First-principles data

Compound  Case  Theory  Remark  Core-level Co 2p3/2 binding-energy shift (relative to the substrate's own line) [eV]
bare Co(0001) surface  surface Co atom (bonded to 9 Co, and to O and C of the adsorbate; level with the adsorbate-free surface's top heavy atom; one of 2 alike) beside the adsorbed product of the step Mo(CO)6 → Mo(CO)5* + CO*, adsorbed at a surface density of 1.19 × 10¹⁴ per cm²  RPBE ΔSCF on r2SCAN+rVV10 geometries  its lab check passed, but had no case like this; the product may have lower forms; about the mean of a spin-split line  -0.08